Simulation summary

aqueous [SrCl(H2O)7]⁺, square antiprismatic, singlet / B3LYP-D4/C-PCM with 12 explicit outer waters / mean bond length from Sr to Cl 3.007 Å / mean bond length from Sr to water 2.677 Å / number of hydrogen bonds donated to the outer waters 13 / number of hydrogen bonds accepted from the outer waters 7